NaBiTi2O6 [C2/c] | HSE06 hybrid DFT | shortest distance from Bi to another atom: 2.105 Å
low-temperature monoclinic BaBiO3 [P2_1/c] | DFT (PBEsol) | shortest distance from Bi to another atom: 2.139 Å